Simulation summary

Compound  Space group  System  Functional  Formation energy per atom [eV atom⁻¹]
LiFeN  Pmn21  -  DFT (LDA)  -0.61
NiSnTe₃  No. 12  -  r2SCAN+rVV10  -0.24
Zr₂CoSi  No. 11  no spin  DFT (r2SCAN)  -0.61
Fe2Ga3Al5  Pbcm  -  DFT (r2SCAN)  -0.11
LaMnAsTe  I-4m2  -  r2SCAN+rVV10  -1.25
Fr₄MnCl₆  No. 139  -  r2SCAN+U+rVV10  -2.07
lithium iron arsenate  No. 82  -  r2SCAN+U  -1.72
Fe₂₁Ga₇O₄₀  No. 1  -  r2SCAN+U  -1.77